When an H atom (neighbours Zn at 1.81 Å (which has 3 O), In at 1.93 Å (5 O); nearest O at 2.76 and 2.79 Å) at an O vacancy holding one H (charge +1; as H on metal; the missing O was bonded to 2 In and 2 Zn; nearest metals Zn at 1.7 Å, In at 2.0 Å, In at 2.6 Å, Zn at 2.8 Å and Zn at 3.0 Å) in amorphous In-Ga-Zn oxide (In:Ga:Zn = 5:1:6) is calculated with r²SCAN (remark: such values missed their lab check, which had only other elements; a learned potential made the glass), the ²H quadrupolar coupling constant (C_Q) is 0.057 MHz and the asymmetry parameter η of the electric field gradient tensor is 0.22.
We ran LAK on r²SCAN geometries on an H atom (neighbours Zn at 1.68 Å (which has 3 O), In at 1.87 Å (4 O); nearest O at 2.56 and 2.61 Å) at an O vacancy holding one H (charge -1; as H on metal; the missing O was bonded to 2 In, 1 Ga and 1 Zn; nearest metals In at 1.7 Å, Ga at 1.8 Å, Zn at 2.3 Å, In at 2.5 Å and Zn at 3.8 Å) in amorphous In-Ga-Zn oxide (In:Ga:Zn = 4:1:1) (remark: such values missed their lab check, which had only other elements; a learned potential made the glass; metals trap two of the electrons, and in HSE06 such forms are almost never as stable as charge +1) and found that its ²H quadrupolar coupling constant (C_Q) is 0.086 MHz and its asymmetry parameter η of the electric field gradient tensor is 0.06.
When an H atom (of a hydroxyl; nearest O at 0.974 and 2.35 Å; its O has Ga at 1.85 Å (which has 4 O), Zn at 2.00 Å (4 O)) at interstitial H (charge +1; as a hydroxyl; nearest metals Ga at 2.4 Å, Zn at 2.5 Å, Ga at 3.2 Å, Ga at 3.3 Å and In at 3.4 Å) in amorphous InGaZnO4 (cooled at 270 K/ps) is calculated with r²SCAN (remark: such values missed their lab check, which had only other elements; a learned potential made the glass), the ²H quadrupolar coupling constant (C_Q) is 0.273 MHz and the asymmetry parameter η of the electric field gradient tensor is 0.05.
We ran LAK on r²SCAN geometries on an H atom (neighbours Ga at 1.63 Å (which has 2 O), Zn at 2.20 Å (4 O); nearest O at 2.55 and 2.65 Å) at an O vacancy with one H 2.9 Å away (charge -1; as H on metal; the missing O was bonded to 3 Ga; the metals nearest to the vacant site are Ga at 1.5 Å, Ga at 1.6 Å, Ga at 2.1 Å, Ga at 3.1 Å and Ga at 3.5 Å) in amorphous Ga-Zn mixed oxide with a molar Ga-to-Zn ratio of 5:1 (remark: such values missed their lab check, which had only other elements; a learned potential made the glass; metals trap two of the electrons) and found that its ²H quadrupolar coupling constant (C_Q) is 0.063 MHz and its asymmetry parameter η of the electric field gradient tensor is 0.06.
When an H atom (neighbours Zn at 1.63 Å (which has 3 O), Zn at 1.69 Å (3 O), Zn at 2.20 Å (3 O); nearest O at 2.74 and 2.77 Å) at an O vacancy holding one H (charge -1; as H on metal; the missing O was bonded to 4 Zn; nearest metals Zn at 1.8 Å, Zn at 1.8 Å, Zn at 2.0 Å, Zn at 2.1 Å and Zn at 2.9 Å) in amorphous In-Zn mixed oxide with a molar In-to-Zn ratio of 1:2 is calculated with r²SCAN (remark: such values missed their lab check, which had only other elements; a learned potential made the glass; it may ionize in a larger cell; metals trap two of the electrons, and in HSE06 such forms are almost never as stable as charge +1), the ²H quadrupolar coupling constant (C_Q) is 0.056 MHz and the asymmetry parameter η of the electric field gradient tensor is 0.70.
We ran LAK on r²SCAN geometries on an H atom (of a hydroxyl; nearest O at 0.964 and 2.30 Å; its O has Ga at 1.97 Å (which has 5 O), Ga at 2.09 Å (5 O), Ga at 2.25 Å (5 O)) at interstitial H (charge -1; as a hydroxyl; nearest metals Ga at 2.6 Å, Ga at 2.6 Å, Ga at 2.8 Å, Ga at 2.8 Å and In at 3.0 Å) in amorphous In-Ga mixed oxide with a molar In-to-Ga ratio of 1:5 (remark: such values missed their lab check, which had only other elements; a learned potential made the glass; the structure isn't a minimum in HSE06; metals trap two of the electrons, and in HSE06 such forms are almost never as stable as charge +1; includes a lasting rearrangement of the glass) and found that its ²H quadrupolar coupling constant (C_Q) is 0.299 MHz and its asymmetry parameter η of the electric field gradient tensor is 0.03.
We ran HSE06 on r²SCAN geometries on an H atom (neighbours Zn at 1.75 Å (which has 2 O), In at 1.88 Å (5 O); nearest O at 2.55 and 2.62 Å) at an O vacancy holding one H (charge -1; as H on metal; the missing O was bonded to 1 In and 2 Zn; nearest metals Zn at 1.6 Å, Zn at 1.8 Å, In at 1.8 Å, In at 2.8 Å and Zn at 2.8 Å) in In-Ga-Zn oxide (amorphous, 1:1:4 metal atomic ratio) (remark: such values missed their lab check, which had only other elements; a learned potential made the glass; metals trap two of the electrons, and in HSE06 such forms are almost never as stable as charge +1) and found that its ²H quadrupolar coupling constant (C_Q) is 0.046 MHz and its asymmetry parameter η of the electric field gradient tensor is 0.57.
When an H atom (neighbours Zn at 1.62 Å (which has 3 O), Zn at 1.83 Å (4 O); nearest O at 2.60 and 2.64 Å) at interstitial H (charge -1; as H on metal; nearest metals Zn at 1.6 Å, Zn at 1.8 Å, Ga at 2.5 Å, Zn at 3.1 Å and Zn at 3.3 Å) in In-Ga-Zn oxide (amorphous, 1:3:6 metal atomic ratio) is calculated with HSE06 on r²SCAN geometries (remark: such values missed their lab check, which had only other elements; a learned potential made the glass; usually not the lowest form at this charge), the ²H quadrupolar coupling constant (C_Q) is 0.048 MHz and the asymmetry parameter η of the electric field gradient tensor is 0.77.
When an H atom (neighbours In at 1.96 Å (which has 5 O), In at 2.00 Å (5 O); nearest O at 2.73 and 2.89 Å) at an O vacancy with one H 4.4 Å away (charge -1; as H on metal; the missing O was bonded to 3 In; the metals nearest to the vacant site are In at 1.5 Å, In at 2.2 Å, Ga at 2.5 Å, In at 2.7 Å and In at 3.5 Å) in In-Ga-Zn oxide (amorphous, 3:1:2 metal atomic ratio) is calculated with r²SCAN (remark: such values missed their lab check, which had only other elements; a learned potential made the glass; it may ionize in a larger cell; metals trap two of the electrons, and in HSE06 such forms are almost never as stable as charge +1; includes a lasting rearrangement of the glass), the ²H quadrupolar coupling constant (C_Q) is 0.052 MHz and the asymmetry parameter η of the electric field gradient tensor is 0.12.
We ran HSE06 on r²SCAN geometries on an H atom (of a hydroxyl; nearest O at 0.968 and 2.24 Å; its O has Zn at 2.05 Å (which has 3 O), Zn at 2.08 Å (5 O), Zn at 2.16 Å (5 O)) at interstitial H (charge -1; as a hydroxyl; nearest metals Zn at 2.2 Å, Zn at 2.4 Å, Zn at 2.4 Å, Zn at 2.4 Å and Zn at 2.7 Å) in amorphous Ga-Zn mixed oxide with a molar Ga-to-Zn ratio of 1:2 (remark: such values missed their lab check, which had only other elements; a learned potential made the glass; metals trap two of the electrons, and in HSE06 such forms are almost never as stable as charge +1; includes a lasting rearrangement of the glass) and found that its ²H quadrupolar coupling constant (C_Q) is 0.306 MHz and its asymmetry parameter η of the electric field gradient tensor is 0.01.
We ran HSE06 on r²SCAN geometries on an H atom (neighbours Ga at 1.55 Å (which has 3 O); nearest O at 2.32 and 2.51 Å) at interstitial H (charge -1; as H on metal; nearest metals Ga at 1.6 Å, Zn at 2.3 Å, Zn at 2.4 Å, Ga at 2.7 Å and Zn at 3.1 Å) in In-Ga-Zn oxide (amorphous, 1:3:2 metal atomic ratio) (remark: such values missed their lab check, which had only other elements; a learned potential made the glass; usually not the lowest form at this charge) and found that its ²H quadrupolar coupling constant (C_Q) is 0.077 MHz and its asymmetry parameter η of the electric field gradient tensor is 0.03.
When an H atom (neighbours Zn at 1.66 Å (which has 3 O), Zn at 1.78 Å (4 O), Zn at 1.86 Å (4 O); nearest O at 2.61 and 2.64 Å) at interstitial H (charge -1; as H on metal; nearest metals Zn at 1.7 Å, Zn at 1.8 Å, Zn at 1.9 Å, Ga at 3.5 Å and In at 3.5 Å) in In-Ga-Zn oxide (amorphous, 2:1:3 metal atomic ratio) is calculated with r²SCAN (remark: such values missed their lab check, which had only other elements; a learned potential made the glass; usually not the lowest form at this charge; includes a lasting rearrangement of the glass), the ²H quadrupolar coupling constant (C_Q) is -0.047 MHz and the asymmetry parameter η of the electric field gradient tensor is 0.84.